Computed values

| compound | space group | case | functional | remark | result |
|---|---|---|---|---|---|
| 2H-molybdenum ditelluride | P6₃/mmc, No. 194 | Ru-for-Mo substitution (Ru_{Mo}), chemical potentials referenced to the elemental phases | HSE | a hybrid suits this metal reservoir poorly; not checked against measurements | defect formation energy with EF halfway between the VBM and CBM 0.79 eV; favoured charge state with the Fermi energy at the middle of the band gap 0.00 e; energy of formation for net charge +1 with the electron chemical potential at the VBM 0.38 eV; energy of formation for net charge 0 with the electron chemical potential at the VBM 0.79 eV |
| diamond cubic Si | Fd-3m | interstitial Ta, with the pure elements as reservoirs | HSE | a lower state may be missing; a hybrid suits this metal reservoir poorly; not checked against measurements | defect formation energy with EF halfway between the VBM and CBM 3.07 eV; favoured charge state with the Fermi energy at the middle of the band gap 0.00 e; energy of formation for net charge +2 with the electron chemical potential at the VBM 2.18 eV; energy of formation for net charge +1 with the electron chemical potential at the VBM 2.52 eV; energy of formation for net charge 0 with the electron chemical potential at the VBM 3.07 eV; energy of formation for net charge -1 with the electron chemical potential at the VBM 4.09 eV |
| AlSb (aluminum antimonide) | - | Zn interstitial defect (Znᵢ), chemical potentials referenced to the elemental phases | HSE | a lower state may be missing; not checked against measurements | defect formation energy with EF halfway between the VBM and CBM 1.69 eV; favoured charge state with the Fermi energy at the middle of the band gap 0.00 e; energy of formation for net charge +2 with the electron chemical potential at the VBM 0.90 eV; energy of formation for net charge +1 with the electron chemical potential at the VBM 1.07 eV; energy of formation for net charge 0 with the electron chemical potential at the VBM 1.69 eV |
| zinc-blende GeSi | F-43m | Zn on Si's site, with the pure elements as reservoirs | r2SCAN with HSE06 band edges | not checked against measurements | defect formation energy with EF halfway between the VBM and CBM 1.21 eV; favoured charge state with the Fermi energy at the middle of the band gap -2 e |
| orthorhombic GeAsSe | Pnna, No. 52 | H-for-Se substitution (H_{Se}), chemical potentials referenced to the elemental phases | rev-vdW-DF2 with HSE06 band edges | not checked against measurements | defect formation energy with EF halfway between the VBM and CBM 1.88 eV; favoured charge state with the Fermi energy at the middle of the band gap 1 e |
| orthorhombic Si₂ON₂ (disilicon dinitride oxide) | Cmc2₁, No. 36 | Ti interstitial defect (Tiᵢ), chemical potentials referenced to the elemental phases | HSE | a lower state may be missing; a hybrid suits this metal reservoir poorly; not checked against measurements | defect formation energy with EF halfway between the VBM and CBM 2.04 eV; favoured charge state with the Fermi energy at the middle of the band gap 2 e; energy of formation for net charge +3 with the electron chemical potential at the VBM -5.36 eV; energy of formation for net charge +2 with the electron chemical potential at the VBM -4.55 eV; energy of formation for net charge +1 with the electron chemical potential at the VBM -0.79 eV; energy of formation for net charge 0 with the electron chemical potential at the VBM 3.94 eV |
| orthorhombic HfZrO₄ (HZO) | Cmmm, No. 65 | H interstitial defect (Hᵢ), chemical potentials referenced to the elemental phases | r2SCAN with HSE06 band edges | a lower state may be missing; not checked against measurements | defect formation energy with EF halfway between the VBM and CBM -0.05 eV; favoured charge state with the Fermi energy at the middle of the band gap 1 e |
| antiferroelectric lead zirconate | - | Mg-for-Pb substitution (Mg_{Pb}), Wyckoff site 4g, coordinated by 4 O atoms, average bond length 2.50 Å, chemical potentials set to those of the pure elements | HSE | not checked against measurements | defect formation energy with EF halfway between the VBM and CBM -2.18 eV; favoured charge state with the Fermi energy at the middle of the band gap 0.00 e; energy of formation for net charge +2 with the electron chemical potential at the VBM -3.08 eV; energy of formation for net charge 0 with the electron chemical potential at the VBM -2.18 eV; energy of formation for net charge -2 with the electron chemical potential at the VBM 4.87 eV |
| rhombohedral lanthanum aluminate | R3̄c, No. 167 | Ru-for-Al substitution (Ru_{Al}), chemical potentials referenced to the elemental phases | rev-vdW-DF2 with HSE06 band edges | not checked against measurements | defect formation energy with EF halfway between the VBM and CBM 6.84 eV; favoured charge state with the Fermi energy at the middle of the band gap 0.00 e |
| tetragonal GeSi₃ | P4̄m2, No. 115 | Y-for-Ge substitution (Y_{Ge}), ordered compound, μi set to the pure elements | rev-vdW-DF2 with HSE06 band edges | not converged with the cell's size; not checked against measurements | defect formation energy with EF halfway between the VBM and CBM 2.02 eV; favoured charge state with the Fermi energy at the middle of the band gap -1 e |
| GaP (gallium phosphide) | - | Si-for-Ga substitution (Si_{Ga}), chemical potentials referenced to the elemental phases | r2SCAN with HSE06 band edges | not checked against measurements | defect formation energy with EF halfway between the VBM and CBM 1.00 eV; favoured charge state with the Fermi energy at the middle of the band gap 1 e |
| monoclinic hafnium oxide | - | Bi-for-Hf substitution (Bi_{Hf}), chemical potentials referenced to the elemental phases | HSE | a hybrid suits this metal reservoir poorly; not checked against measurements | defect formation energy with EF halfway between the VBM and CBM 8.46 eV; favoured charge state with the Fermi energy at the middle of the band gap -1 e; energy of formation for net charge +1 with the electron chemical potential at the VBM 7.25 eV; energy of formation for net charge -1 with the electron chemical potential at the VBM 11.30 eV |
| rutile (titanium dioxide) | - | K interstitial defect (Kᵢ), chemical potentials referenced to the elemental phases | r2SCAN with HSE06 band edges | a lower state may be missing; not checked against measurements | defect formation energy with EF halfway between the VBM and CBM 2.02 eV; favoured charge state with the Fermi energy at the middle of the band gap 1 e |
| cubic diamond (carbon) | - | Ti on a lattice site (Ti_{C}), chemical potentials referenced to the elemental phases | r2SCAN with HSE06 band edges | not converged with the cell's size; not checked against measurements | defect formation energy with EF halfway between the VBM and CBM 8.91 eV; favoured charge state with the Fermi energy at the middle of the band gap 0.00 e |
| Zn2SnO4 | P4122 | Al on Zn's site, on the 4a site with 6 O neighbours at a mean 2.13 Å, with the pure elements as reservoirs | r2SCAN with HSE06 band edges | not checked against measurements | defect formation energy with EF halfway between the VBM and CBM -4.81 eV; favoured charge state with the Fermi energy at the middle of the band gap 1 e |
| alpha-aluminum fluoride | - | H interstitial defect (Hᵢ), chemical potentials referenced to the elemental phases | r2SCAN with HSE06 band edges | not checked against measurements | defect formation energy with EF halfway between the VBM and CBM 1.30 eV; favoured charge state with the Fermi energy at the middle of the band gap 1 e |
| alpha-GeTe | R3m | interstitial C, with the pure elements as reservoirs | rev-vdW-DF2 with HSE06 band edges | a lower state may be missing; not checked against measurements | defect formation energy with EF halfway between the VBM and CBM 2.88 eV; favoured charge state with the Fermi energy at the middle of the band gap -2 e |
| alpha-calcium fluoride | - | As-for-Ca substitution (As_{Ca}), chemical potentials referenced to the elemental phases | rev-vdW-DF2 with HSE06 band edges | not checked against measurements | defect formation energy with EF halfway between the VBM and CBM 7.67 eV; favoured charge state with the Fermi energy at the middle of the band gap 1 e |
| cubic lanthanum oxide | - | H interstitial defect (Hᵢ), chemical potentials referenced to the elemental phases | r2SCAN with HSE06 band edges | a lower state may be missing; not checked against measurements | defect formation energy with EF halfway between the VBM and CBM -0.19 eV; favoured charge state with the Fermi energy at the middle of the band gap 1 e |
| orthorhombic MgZnO₂ | Pmc2₁, No. 26 | As-for-Zn substitution (As_{Zn}), ordered compound, μi set to the pure elements | r2SCAN with HSE06 band edges | not checked against measurements | defect formation energy with EF halfway between the VBM and CBM 2.23 eV; favoured charge state with the Fermi energy at the middle of the band gap 1 e |
| wurtzite GaN | P63mc | interstitial Ni, with the pure elements as reservoirs | rev-vdW-DF2 with HSE06 band edges | a lower state may be missing; not checked against measurements | defect formation energy with EF halfway between the VBM and CBM 4.39 eV; favoured charge state with the Fermi energy at the middle of the band gap 1 e |
| Cu2O | Pn-3m | Ca on Cu's site, with the pure elements as reservoirs | HSE | not checked against measurements | defect formation energy with EF halfway between the VBM and CBM -2.27 eV; favoured charge state with the Fermi energy at the middle of the band gap 1 e; energy of formation for net charge +1 with the electron chemical potential at the VBM -3.29 eV; energy of formation for net charge 0 with the electron chemical potential at the VBM -1.59 eV |
| monoclinic zirconia | P2₁/c, No. 14 | Gd-for-Zr substitution (Gd_{Zr}), chemical potentials referenced to the elemental phases | r2SCAN with HSE06 band edges | the guest's 4f shell is frozen; not checked against measurements | defect formation energy with EF halfway between the VBM and CBM 1.32 eV; favoured charge state with the Fermi energy at the middle of the band gap -1 e |
| monoclinic arsenic triselenide | P2₁/c, No. 14 | C interstitial defect (Cᵢ), chemical potentials referenced to the elemental phases | rev-vdW-DF2 with HSE06 band edges | a lower state may be missing; not checked against measurements | defect formation energy with EF halfway between the VBM and CBM 2.85 eV; favoured charge state with the Fermi energy at the middle of the band gap 0.00 e |
| cristobalite-like GeSe2 | I-42d | As on Se's site, with the pure elements as reservoirs | rev-vdW-DF2 with HSE06 band edges | not checked against measurements | defect formation energy with EF halfway between the VBM and CBM 1.17 eV; favoured charge state with the Fermi energy at the middle of the band gap 0.00 e |
| rhombohedral yttrium oxyfluoride | - | Na-for-Y substitution (Na_{Y}), chemical potentials referenced to the elemental phases | r2SCAN with HSE06 band edges | not checked against measurements | defect formation energy with EF halfway between the VBM and CBM 5.97 eV; favoured charge state with the Fermi energy at the middle of the band gap -2 e |
| CuAu-ordered GaAlAs₂ | P4̄m2, No. 115 | Sc-for-Ga substitution (Sc_{Ga}), ordered compound, μi set to the pure elements | r2SCAN with HSE06 band edges | not checked against measurements | defect formation energy with EF halfway between the VBM and CBM -0.79 eV; favoured charge state with the Fermi energy at the middle of the band gap 0.00 e |
| tetragonal barium titanate | - | Na interstitial defect (Naᵢ), chemical potentials referenced to the elemental phases | r2SCAN with HSE06 band edges | the perfect host is probably unstable at 0 K; a lower state may be missing; not checked against measurements | defect formation energy with EF halfway between the VBM and CBM 1.41 eV; favoured charge state with the Fermi energy at the middle of the band gap 1 e |
| 3R-molybdenum disulfide | - | N interstitial defect (Nᵢ), chemical potentials referenced to the elemental phases | rev-vdW-DF2 with HSE06 band edges | a lower state may be missing; not checked against measurements | defect formation energy with EF halfway between the VBM and CBM 2.37 eV; favoured charge state with the Fermi energy at the middle of the band gap -1 e |
| tetragonal lead titanate | P4mm, No. 99 | Ru-for-Pb substitution (Ru_{Pb}), chemical potentials referenced to the elemental phases | r2SCAN with HSE06 band edges | not checked against measurements | defect formation energy with EF halfway between the VBM and CBM 3.08 eV; favoured charge state with the Fermi energy at the middle of the band gap 0.00 e |
| monoclinic InAl₇N₈ | Cm, No. 8 | Ni-for-Al substitution (Ni_{Al}), ordered alloy, Wyckoff position 2a, coordinated by 4 N at an average distance of 1.91 Å, chemical potentials referenced to the elemental phases | HSE | a hybrid suits this metal reservoir poorly; not checked against measurements | defect formation energy with EF halfway between the VBM and CBM 4.06 eV; favoured charge state with the Fermi energy at the middle of the band gap -1 e; energy of formation for net charge +1 with the electron chemical potential at the VBM 4.35 eV; energy of formation for net charge 0 with the electron chemical potential at the VBM 4.48 eV; energy of formation for net charge -1 with the electron chemical potential at the VBM 6.34 eV; energy of formation for net charge -2 with the electron chemical potential at the VBM 10.71 eV |
| AlN (aluminum nitride) | - | Ge-for-Al substitution (Ge_{Al}), chemical potentials referenced to the elemental phases | rev-vdW-DF2 with HSE06 band edges | not checked against measurements | defect formation energy with EF halfway between the VBM and CBM 3.03 eV; favoured charge state with the Fermi energy at the middle of the band gap 1 e |